First-principles data

W3NbS7Se [P3m1], Sb substitutional on S (Sb_S) (site 5 of 7), 14.3% Sb-doped
functional: r2SCAN+D3(BJ)
unit-cell parameter a: 3.222 angstrom
c: 25.53 angstrom
⟨d_NN⟩ (dopant site, 3-fold coordination): 2.893 angstrom
atomic volume change ΔΩ/Ω_0: 2.920 %

Si4C3Ge [Pmm2], neutral Ge monovacancy (V_Ge), 32-atom host supercell
functional: DFT (r2SCAN)
mean radial shift ⟨Δr⟩ of the defect's first neighbours (negative if inward): -0.219 angstrom
largest atomic shift in the host crystal: 0.376 angstrom

LuSe (lutetium monoselenide), (110)-cut slab, ca. 10 Å thick, outermost lutetium exchanged for lead
functional: DFT (PBEsol)
average nearest-neighbour interatomic distance: 2.785 angstrom
geometric thickness (center to center of the outermost atoms): 9.877 angstrom
nearest-neighbor distance between a substituted site and the rest of the film: 2.948 angstrom

AlMo [P2/m]
functional: DFT (LDA)
mean density of states in a window of roughly ±0.4 eV centred on E_F: 0.648 states/eV per atom

ZrSe2, P substituting for Se in a sheet, 7.14% P
functional: DFT (PBEsol)
remark: doubtful
total magnetic moment per cell: 0.315 μ_B
largest local spin magnetic moment μ_spin: 0.018 μ_B

A15 Ti3Hg, neutral Ti monovacancy (V_Ti), 32-atom host supercell
functional: DFT (PBE)
mean radial shift ⟨Δr⟩ of the defect's first neighbours (negative if inward): -0.016 angstrom
largest atomic shift in the host crystal: 0.128 angstrom

ordered NbS0.75Se1.25 [P3m1], Cl substitutional on Se (Cl_Se) (site 5 of 5), 1-in-15 replacement
functional: PBE+D3(BJ)
unit-cell parameter a: 3.371 angstrom
c: 23.96 angstrom
⟨d_NN⟩ (dopant site, 3-fold coordination): 2.536 angstrom
atomic volume change ΔΩ/Ω_0: 0.210 %

Janus PtSSe [P3m1]
functional: PET-OMat-S (machine-learned potential)
remark: doubtful: it includes the strain energy of another functional's geometry
formation energy from the elements: -0.3 eV atom⁻¹